## Ru(cyclo[C(CH2CH2)CHCHCHCH])(EtCp) adsorbed on Al/Ru-terminated RuAl(110)
rev-vdW-DF2 results
remark: an adsorbate's ring lies on the surface, and has nearly left its metal
shortest Ru(adsorbate)–Ru(surface) bond length: 2.45 angstrom
d(Ru_ads–Al_surf), shortest: 2.61 angstrom
d(C_ads–Ru_surf), shortest: 2.13 angstrom
d(H_ads–Ru_surf), shortest: 1.77 angstrom
d(C_ads–Al_surf), shortest: 2.38 angstrom
maximum Ru-C bond length within the adsorbate: 2.32 angstrom